1. trigonal Ti2Si3C5 (P3m1): DFT-LDA electron effective mass 0.83 m0
2. rhombohedral NaBiHf2O6 (R3): r2SCAN+rVV10 electron effective mass 0.57 m0
3. monoclinic HfPtS4 (P2/m): DFT-LDA electron effective mass 0.43 m0
4. GeSc4Te7 (P-3m1): DFT (PBE) electron effective mass 0.60 m0
5. NaMn2InS4 (I-42m): r2SCAN+rVV10 electron effective mass 0.48 m0
6. half-Heusler lithium zinc phosphide, +2.25% strain along the [110] axis, no transverse cell relaxation: DFT (PBE) (remark: doubtful) electron effective mass 0.33 m0
7. hexagonal BaAlBO3F2 (P-62c), uniaxial strain ∥ [0001]: -0.75%: WC electron effective mass 0.45 m0
8. Be3CoO4 (I-42m): DFT (PBE) electron effective mass 1.15 m0